Calculated properties

When a Mg-on-Ga substitution complexed with a Sn-on-Ga substitution in monoclinic gallium oxide (charge +1, spin 1/2, on the Ga site with 6 O at a mean 2.00 Å and the Ga site with 6 O at a mean 2.00 Å, about C1 symmetry, nucleus: O with 3 Ga at 1.85 to 1.93 Å, 2.76 Å from the atom with the most spin) is calculated with r2SCAN on HSE06 geometries, the quadrupole coupling eQVzz/h of ¹⁷O is 6.18 MHz and the net spin on the atom (in its Voronoi cell) is 0.047 electrons.